r²SCAN run on InGaZnO4 quenched into the amorphous state at 270 K ps⁻¹, O atom (bonded to 1 In, 1 Ga and 1 Zn; 3.89 Å from the defect) at interstitial H (charge -1; as H on metal; nearest metals Zn at 1.7 Å, In at 1.8 Å, Zn at 2.9 Å, Ga at 3.2 Å and In at 3.4 Å) (remark: not checked against measurements; a learned potential made the glass; usually not the lowest form at this charge; includes a lasting rearrangement of the glass; without the cell's charged background, about 0.2 eV higher per unit of positive charge; with the core hole its sign may differ) finished: initial-state O 1s core-level binding energy shift relative to the O average in the defect-free film = -0.12 eV, initial-state ΔBE(O 1s) vs. the same atom without the defect = 0.14 eV